- Nd₂Fe₄Co₁₃(112̄0) surface (R3m): r²SCAN surface energy 2.01 J/m2
- luzonite-type In₀.₇₅Ga₀.₂₅As(310) surface (P4̄3m): r²SCAN surface energy 0.82 J/m2
- Nb₄Al₂C(311) surface (Fd3̄m): r²SCAN surface energy 2.42 J/m2
- HfTe₄(110) surface (P4/mcc): r²SCAN surface energy 0.13 J/m2